{"compound": "AlN (aluminum nitride)", "system": "Hf substituting for Al complexed with Zr substituting for Al, charge -1, spin 1/2, about Cs symmetry, nucleus: Al with 4 N at 1.83 to 1.90 Å, 3.22 Å from the atom with the most spin, mean of 2 alike", "method": "r²SCAN on HSE06 geometries", "remark": "the isotropic part lacks core polarization", "a_iso(²⁷Al) [MHz]": 25.1, "²⁷Al dipolar hyperfine coupling b (A∥ = a_iso + 2b) [MHz]": 1.44}